Computed values

formula; space group; method; mean ε2 over 800–2500 nm (interband only, no Drude term)
CaAgAl3; Cmcm; r²SCAN; 27
BaPdTlPb; Cmc21; r²SCAN; 28
Rh4Pt3Sn; C2/m; r²SCAN; 85
Ti2NiSi2; C2/m; r²SCAN; 34
Sr2Rh2Si; C2/c; r²SCAN; 23
Pd5ZnSi; P4/mmm; r²SCAN; 22
FeIr8; I4/mmm; r²SCAN; 106
Sc2CBi; P63/mmc; r²SCAN; 27
Sc3NiPd2Ga3; P-62m; r²SCAN; 30
W3NiP4; Pm; r²SCAN; 30
FePd2Ag; R3m; r²SCAN; 25
Ti3Ni2Rh; P2/m; r²SCAN; 42
Ba2Ga5Ge3; P-4m2; r²SCAN; 33
PaCuSi; P63/mmc; r²SCAN; 38
CaRh6Sn6; Immm; r²SCAN; 21
ScAuAl2; P4/mmm; r²SCAN; 27